Computed values

According to r2SCAN, an Al–La defect pair (Al_Hf–La_Hf) in orthorhombic HfO₂ (Pca2₁, #29) (remark: the host may rearrange around Al_Hf–La_Hf(+1); the host may rearrange around Al_Hf–La_Hf(0)) has an ε(+/0) − Ev of -0.25 eV.